Computed values

Crystal, Symmetry, Method, Result
C20H16N14Ni, P-1, r²SCAN+rVV10, electron density-of-states effective mass 7.2 m_0; 300 K effective density of conduction-band states N_C 4.8e+20 cm^-3; gap to the next-higher conduction band in the same spin channel 0.12 eV; exchange splitting between the conduction band minima of the two spin channels 0.04 eV; hole density-of-states effective mass 12 m_0; valence-band effective DOS at 300 K 1e+21 cm^-3
ZnB9N, R-3m, DFT-r2SCAN, electron density-of-states effective mass 0.62 m_0; 300 K effective density of conduction-band states N_C 1.2e+19 cm^-3; energy of the next conduction band above the lowest one 0.97 eV; effective mass of holes 0.52 m_0; hole density-of-states effective mass 0.62 m_0; valence-band effective DOS at 300 K 1.2e+19 cm^-3
Ba3PbBr8, I4/mmm, r²SCAN+rVV10, electron density-of-states effective mass 3.9 m_0; 300 K effective density of conduction-band states N_C 1.9e+20 cm^-3; energy of the next conduction band above the lowest one 0.21 eV; effective mass of holes 1.1 m_0; hole density-of-states effective mass 3.5 m_0; valence-band effective DOS at 300 K 1.6e+20 cm^-3
CrSbO5, C2/c, r²SCAN+U, electron density-of-states effective mass 4.0 m_0; 300 K effective density of conduction-band states N_C 2e+20 cm^-3; gap to the next-higher conduction band in the same spin channel 0.05 eV; effective mass of holes 4.5 m_0; hole density-of-states effective mass 5.3 m_0; valence-band effective DOS at 300 K 3e+20 cm^-3
NaCuPtO4, Imma, DFT-r2SCAN, electron density-of-states effective mass 6.5 m_0; 300 K effective density of conduction-band states N_C 4.2e+20 cm^-3; gap to the next-higher conduction band in the same spin channel 0.07 eV; effective mass of holes 1.8 m_0; hole density-of-states effective mass 2.2 m_0; valence-band effective DOS at 300 K 8.2e+19 cm^-3
monocalcium ferrite, I4_1/amd, r²SCAN+U, electron density-of-states effective mass 18 m_0; 300 K effective density of conduction-band states N_C 1.9e+21 cm^-3; gap to the next-higher conduction band in the same spin channel 0.00 eV; effective mass of holes 7.5 m_0; hole density-of-states effective mass 12 m_0; valence-band effective DOS at 300 K 1e+21 cm^-3
Cs6SnCl8, R-3, r²SCAN+rVV10, electron density-of-states effective mass 5.7 m_0; 300 K effective density of conduction-band states N_C 3.4e+20 cm^-3; energy of the next conduction band above the lowest one 0.03 eV; effective mass of holes 25 m_0; hole density-of-states effective mass 11 m_0; valence-band effective DOS at 300 K 9.7e+20 cm^-3
Fr3(B12H12)Br, R-3m, DFT-r2SCAN, electron density-of-states effective mass 0.40 m_0; 300 K effective density of conduction-band states N_C 6.2e+18 cm^-3; energy of the next conduction band above the lowest one 0.75 eV; effective mass of holes 2.0 m_0; hole density-of-states effective mass 13 m_0; valence-band effective DOS at 300 K 1.2e+21 cm^-3
K2HgGeTe4, I-42m, r²SCAN+rVV10, electron density-of-states effective mass 0.27 m_0; 300 K effective density of conduction-band states N_C 3.5e+18 cm^-3; energy of the next conduction band above the lowest one 2.52 eV; effective mass of holes 0.79 m_0; hole density-of-states effective mass 2.3 m_0; valence-band effective DOS at 300 K 8.6e+19 cm^-3
K2BaPu3O12, P-1, DFT-r2SCAN, electron density-of-states effective mass 6.4 m_0; 300 K effective density of conduction-band states N_C 4e+20 cm^-3; gap to the next-higher conduction band in the same spin channel 0.03 eV; exchange splitting between the conduction band minima of the two spin channels 0.06 eV; effective mass of holes 15 m_0; hole density-of-states effective mass 10 m_0
K2ScUTe4, P2/m, r²SCAN+rVV10, electron density-of-states effective mass 1.1 m_0; 300 K effective density of conduction-band states N_C 2.7e+19 cm^-3; gap to the next-higher conduction band in the same spin channel 0.04 eV; effective mass of holes 1.5 m_0; hole density-of-states effective mass 4.0 m_0; valence-band effective DOS at 300 K 2e+20 cm^-3
C22H30N4O6, P-1, r²SCAN+rVV10, electron density-of-states effective mass 9.5 m_0; 300 K effective density of conduction-band states N_C 7.3e+20 cm^-3; energy of the next conduction band above the lowest one 1.22 eV; effective mass of holes 1.9 m_0; hole density-of-states effective mass 5.5 m_0; valence-band effective DOS at 300 K 3.2e+20 cm^-3
Li4GeTcO6, C2, DFT-r2SCAN, electron density-of-states effective mass 6.4 m_0; 300 K effective density of conduction-band states N_C 4.1e+20 cm^-3; gap to the next-higher conduction band in the same spin channel 0.15 eV; effective mass of holes 6.2 m_0; hole density-of-states effective mass 9.2 m_0; valence-band effective DOS at 300 K 7e+20 cm^-3
ordered Mg0.25Hg0.25Zn0.5S, I-42m, DFT-r2SCAN, electron density-of-states effective mass 0.21 m_0; 300 K effective density of conduction-band states N_C 2.5e+18 cm^-3; energy of the next conduction band above the lowest one 1.81 eV; effective mass of holes 0.90 m_0; hole density-of-states effective mass 2.0 m_0; valence-band effective DOS at 300 K 7.2e+19 cm^-3
GdTbCu2O4, P-3m1, DFT-r2SCAN, electron density-of-states effective mass 1.9 m_0; 300 K effective density of conduction-band states N_C 6.7e+19 cm^-3; gap to the next-higher conduction band in the same spin channel 0.00 eV; effective mass of holes 4.7 m_0; hole density-of-states effective mass 14 m_0; valence-band effective DOS at 300 K 1.3e+21 cm^-3
lithium trichlorostannate, R3c, r²SCAN+rVV10, electron density-of-states effective mass 2.2 m_0; 300 K effective density of conduction-band states N_C 8.2e+19 cm^-3; energy of the next conduction band above the lowest one 0.51 eV; effective mass of holes 6.8 m_0; hole density-of-states effective mass 19 m_0; valence-band effective DOS at 300 K 2e+21 cm^-3
Nd3NiGaSe7, P6_3, DFT-r2SCAN, electron density-of-states effective mass 4.6 m_0; 300 K effective density of conduction-band states N_C 2.5e+20 cm^-3; gap to the next-higher conduction band in the same spin channel 0.00 eV; effective mass of holes 3.1 m_0; hole density-of-states effective mass 3.8 m_0; valence-band effective DOS at 300 K 1.9e+20 cm^-3
Ba4ZrSe6, R-3c, r²SCAN+rVV10, electron density-of-states effective mass 6.0 m_0; 300 K effective density of conduction-band states N_C 3.7e+20 cm^-3; energy of the next conduction band above the lowest one 0.04 eV; effective mass of holes 2.1 m_0; hole density-of-states effective mass 3.4 m_0; valence-band effective DOS at 300 K 1.6e+20 cm^-3
Rb2Ba3Cu2Sb2S10, C2/m, r²SCAN+rVV10, electron density-of-states effective mass 2.8 m_0; 300 K effective density of conduction-band states N_C 1.2e+20 cm^-3; energy of the next conduction band above the lowest one 0.07 eV; effective mass of holes 3.1 m_0; hole density-of-states effective mass 5.2 m_0; valence-band effective DOS at 300 K 3e+20 cm^-3
KAlBr4, Pnna, r²SCAN+rVV10, electron density-of-states effective mass 0.39 m_0; 300 K effective density of conduction-band states N_C 6.1e+18 cm^-3; energy of the next conduction band above the lowest one 0.48 eV; effective mass of holes 2.7 m_0; hole density-of-states effective mass 2.9 m_0; valence-band effective DOS at 300 K 1.2e+20 cm^-3
ordered Ba0.5Ca0.5CrO4, P-3m1, DFT-r2SCAN, electron density-of-states effective mass 8.5 m_0; 300 K effective density of conduction-band states N_C 6.2e+20 cm^-3; energy of the next conduction band above the lowest one 0.00 eV; effective mass of holes 2.6 m_0; hole density-of-states effective mass 4.4 m_0; valence-band effective DOS at 300 K 2.3e+20 cm^-3
K2HfCl2F4, C2/m, DFT-r2SCAN, electron density-of-states effective mass 5.4 m_0; 300 K effective density of conduction-band states N_C 3.1e+20 cm^-3; energy of the next conduction band above the lowest one 0.04 eV; effective mass of holes 18 m_0; hole density-of-states effective mass 18 m_0; valence-band effective DOS at 300 K 1.9e+21 cm^-3
C10H16Ga2, P21/c, r²SCAN+rVV10, electron density-of-states effective mass 2.0 m_0; 300 K effective density of conduction-band states N_C 6.8e+19 cm^-3; energy of the next conduction band above the lowest one 0.00 eV; effective mass of holes 4.2 m_0; hole density-of-states effective mass 7.9 m_0; valence-band effective DOS at 300 K 5.6e+20 cm^-3
Na3CrRh2Se6, C2/m, DFT-r2SCAN, electron density-of-states effective mass 1.7 m_0; 300 K effective density of conduction-band states N_C 5.6e+19 cm^-3; gap to the next-higher conduction band in the same spin channel 0.13 eV; effective mass of holes 2.3 m_0; hole density-of-states effective mass 3.0 m_0; valence-band effective DOS at 300 K 1.3e+20 cm^-3